Simulation summary

With r2SCAN on HSE06 geometries, we obtain for Al on La's site next to interstitial O in hexagonal La2O3 [P-3m1] (charge +1, spin 1/2, about C1 symmetry, nucleus: La with 7 O at 2.34 to 2.82 Å, 5.02 Å from the atom with the most spin) (remark: the isotropic part lacks core polarization) an isotropic ¹³⁹La hyperfine coupling a of 14.1 MHz and an axial ¹³⁹La hyperfine coupling b (A∥ = a + 2b) of 2.37 MHz.